Calculated properties

According to PBE (216 sites), the NV⁻ center in 3C-SiC with Ge at the cap site under (+1, +0.5, 0)% strain has a zero-field splitting D of 889.1 MHz and a rhombic fine-structure parameter E of 35.3 MHz.